cubic Rh$_4$Sc$_4$Te$_3$S in P$\bar{4}$3m by DFT (r2SCAN) => volume per atom 19.8 A^3/atom
tetragonal Li$_4$OBr$_2$ in I4/mmm by LAK => volume per atom 15.4 A^3/atom